BaTm2O4 (space group Pnma) | r2SCAN | EFG V_zz (Ba): -11.9 ×10²¹ V/m² | η of the EFG at Ba: 0.52 | magnitude of C_Q(Ba): 67.7 MHz | Ba NQR frequency ν_NQR (highest line): 35.4 MHz
ZrZnGa₆ (space group Cmmm, orthorhombic) | r2SCAN | EFG V_zz (Zr): 3.36 ×10²¹ V/m² | η of the EFG at Zr: 0.53 | magnitude of C_Q(Zr): 14.3 MHz | Zr NQR frequency ν_NQR (highest line): 4.08 MHz | EFG V_zz (Zn): -4.57 ×10²¹ V/m² | η of the EFG at Zn: 0.39
FeAuBr₅ (space group C2/c, monoclinic) | r²SCAN+U+rVV10 | EFG V_zz (Fe): 7.52 ×10²¹ V/m² | η of the EFG at Fe: 0.66
CaAgScTe₃ (space group Cmcm, orthorhombic) | r²SCAN+rVV10 | EFG V_zz (Ag): 2.78 ×10²¹ V/m² | η of the EFG at Ag: 0.13 | EFG V_zz (Ca): -1.01 ×10²¹ V/m² | η of the EFG at Ca: 0.50 | magnitude of C_Q(Ca): 1.00 MHz | Ca NQR frequency ν_NQR (highest line): 0.209 MHz
CaSnF₆ (space group Fm-3m, cubic) | r2SCAN | EFG V_zz (Ca): 0.00 ×10²¹ V/m² | EFG V_zz (Sn): 0.00 ×10²¹ V/m² | EFG V_zz (F): 12.1 ×10²¹ V/m² | η of the EFG at F: 0.00
BaTaO₂N (space group P4/mmm, tetragonal) | r2SCAN | EFG V_zz (N): -2.68 ×10²¹ V/m² | η of the EFG at N: 0.00 | magnitude of C_Q(N): 1.33 MHz | N NQR frequency ν_NQR (highest line): 0.995 MHz
Ca3Rh4Sn4 (space group I-43m) | r2SCAN | EFG V_zz (Sn): -20.2 ×10²¹ V/m² | η of the EFG at Sn: 0.00
Cs₂ZrBr₅Cl (space group I4mm, tetragonal) | r²SCAN+rVV10 | EFG V_zz (Cs): 1.05 ×10²¹ V/m² | η of the EFG at Cs: 0.14 | magnitude of C_Q(Cs): 0.087 MHz | Cs NQR frequency ν_NQR (highest line): 0.019 MHz | EFG V_zz (Zr): -1.97 ×10²¹ V/m² | η of the EFG at Zr: 0.00